{"compound": "bcc W Σ3 (112)[1-10] symmetric tilt grain boundary containing S solute", "system": "Γ = 1/0.74 atoms/nm²", "method": "RPBE", "remark": "only its sign in r2SCAN was checked against measurements", "free-surface minus interface segregation energy per solute atom (Rice-Wang, negative = embrittling), with the most stable site on either fracture surface [eV]": -4.66}
{"compound": "Sb at the Σ19 (116)[1-10] STGB in bcc Mo", "system": "Γ = 1/0.61 atoms/nm²", "method": "RPBE", "remark": "only its sign in r2SCAN was checked against measurements", "Rice-Wang embrittlement energy per solute atom, signed negative for embrittlers and positive for cohesion enhancers, solute not redistributed after cleavage [eV]": -1.28}